First-principles data

[DFT-PBEsol] Ni3Al4 in C2/m: a-axis length = 11.24 Å, b-axis lattice constant = 3.843 Å, length of lattice vector c = 4.769 Å, density = 4.809 g/cm³, mean nearest-neighbour (NN) spacing = 2.394 Å, β (conventional cell) = 107.9 deg
[r2SCAN+D3(BJ)] MoTiSe2Te2 in P3m1: a-axis length = 3.509 Å, length of lattice vector c = 13.37 Å
[DFT-PBEsol] ordered Ga0.25Al0.75N in P-43m, point defect C_N, 1 in 16: a-axis length = 4.422 Å, ⟨dNN⟩ (dopant site, 4-fold coordination) = 1.950 Å, relative change in mean atomic volume = 1.067 %
[DFT-PBE] ordered GaAs0.5Sb0.5 in P3m1, point defect Si_Ga (next to 3 As and 1 Sb), 1 in 18: a-axis length = 4.233 Å, length of lattice vector c = 6.928 Å, ⟨dNN⟩ (dopant site, 4-fold coordination) = 2.513 Å, relative change in mean atomic volume = -0.013 %
[DFT-PBE] ordered Hf0.6Ti0.4N in C2/m, point defect O_N (site 1 of 3), 1 in 15: a-axis length = 10.42 Å, b-axis lattice constant = 3.153 Å, length of lattice vector c = 7.701 Å, ⟨dNN⟩ (dopant site, 6-fold coordination) = 2.308 Å, relative change in mean atomic volume = 0.205 %
[DFT-PBEsol] L12 Fe3Pt in Pm-3m: a-axis length = 3.667 Å [measured: a = 3.73 Å (L1_2 cubic)]
[DFT-PBE] WSiC2 in P63mc, Ga substituting for Si, 1 in 8: a-axis length = 3.134 Å, length of lattice vector c = 11.24 Å, ⟨dNN⟩ (dopant site, 4-fold coordination) = 2.074 Å, relative change in mean atomic volume = 1.516 %
[DFT-PBE] KCu4As2 in R-3m, point defect Si_As, 1 in 8: a-axis length = 4.121 Å, length of lattice vector c = 26.33 Å, ⟨dNN⟩ (dopant site, 7-fold coordination) = 2.499 Å, relative change in mean atomic volume = -0.234 %
[DFT-PBEsol] BaAl4 in I4/mmm, point defect K_Ba, 1 in 5: a-axis length = 4.489 Å, length of lattice vector c = 11.37 Å, ⟨dNN⟩ (dopant site, 16-fold coordination) = 3.529 Å, relative change in mean atomic volume = -0.542 %
[DFT-PBEsol] CoNi2Si6 in Immm, Al substituting for Si (next to 2 Co and 2 Ni), 1 in 24: a-axis length = 3.785 Å, b-axis lattice constant = 5.349 Å, length of lattice vector c = 11.36 Å, ⟨dNN⟩ (dopant site, 4-fold coordination) = 2.383 Å, relative change in mean atomic volume = 0.434 %
[DFT-PBEsol] CdZn3S2Se2 in Cm, Cu substituting for Zn (next to 4 Se), under +2.4% of biaxial strain in the (11-20) plane (on the ordered crystal's own axes), 1 in 12: a-axis length = 7.026 Å, b-axis lattice constant = 3.850 Å, length of lattice vector c = 13.52 Å, ⟨dNN⟩ (dopant site, 4-fold coordination) = 2.400 Å, relative change in mean atomic volume = -1.008 %
[DFT-r2SCAN] Ga2Al2N2AsP in P2, point defect Sb_P, 1 in 4: a-axis length = 5.037 Å, b-axis lattice constant = 5.020 Å, length of lattice vector c = 5.052 Å, ⟨dNN⟩ (dopant site, 4-fold coordination) = 2.509 Å, relative change in mean atomic volume = 2.485 %